First-principles data

Crystal	Functional	Remark	Result
CH2C(C)C(C)CH2_ad → 2 CH2CC_ad on Ru(10-15)	RPBE//rev-vdW-DF2	-	E_TS − E_IS, with the adsorbed reactant as initial state 0.81 eV
*SiH2Br2 → *SiHBr2 + *H over Mo(111)	rev-vdW-DF2	this method missed its lab check; it probably has a faster way to split; the saddle is mainly another motion than the bond's breaking; further bonds break past the saddle	E_TS − E_IS, with the adsorbed reactant as initial state 0.02 eV; E_TS − E(gas-phase reactant) -0.87 eV